Task: estimate the WC result for NbN in Fm$\bar{3}$m.
Answer: electronic DOS in a window of about ±0.2 eV centered on the Fermi energy 0.444 states/eV per atom and mean magnitude of the group velocity on the Fermi surface 8.842 10⁵ m/s

Task: estimate the PET-MAD-S 1.6 (machine-learned potential) result for NiAl$_{2}$ in P$\bar{3}$m1 (-1.6% [0001] uniaxial strain).
Answer: atomic volume 13.4 Å³ per atom

Task: estimate the PBE+D3(BJ) result for VReS4 in No. 187.
Answer: E$_{form}$ -0.71 eV/atom

Q: What does HSE06 give for a 2D form of SbOBr?
A: The calculated energy band gap is 2.43 eV.

Task: estimate the PBE result for TiWRu$_{2}$ in P4/mmm ((001) in-plane biaxial strain of -1.5%) (remark: doubtful).
Answer: E$_{strained}$ − E$_{unstrained}$ 7.721 meV/atom

Q: What does PBE give for Sc$_{4}$InN$_{5}$ in R$\bar{3}$m (under biaxial strain of +1.6% in the (0001) plane, other dimensions fixed)?
A: The avg. NN distance r$_{NN}$ is 2.292 Å, the shortest In–X distance (X in the first shell) is 2.352 Å and the longest In bond length in the first coordination shell is 2.352 Å.

Task: estimate the PBE result for Mo$_{2}$ZrN$_{3}$ in P$\bar{3}$m1 (under biaxial strain of +2% in the (0001) plane, other dimensions fixed).
Answer: avg. NN distance r$_{NN}$ 2.203 Å, shortest N–X distance (X in the first shell) 2.154 Å and longest N bond length in the first coordination shell 2.362 Å

Task: estimate the PBE result for BaSrRuTiO$_{6}$ in P4$_{2}$/mmc.
Answer: atomic volume 12.6 Å³ per atom

Task: estimate the LDA result for Tl$_{2}$VCS in P$\bar{6}$m2 (↑↓↑↓ spin stacking of (10$\bar{1}$0) planes) (remark: doubtful).
Answer: magnetic moment 0.00 Bohr magnetons per atom

Task: estimate the SCAN result for PbFe2HfO6 in P4/mmm (at 6 GPa) (remark: doubtful).
Answer: magnetic moment 0.45 Bohr magnetons per atom

Q: What does PBEsol give for Na$_{2}$TaNbO$_{6}$ in R$\bar{3}$?
A: The calculated energy band gap is 2.33 eV.

Q: What does PET-MAD-S 1.6 (machine-learned potential) give for GaAlNSb in P3m1 (remark: doubtful: the cell is unstable against strain in DFT)?
A: The C$_{44}$ is 4.44 GPa.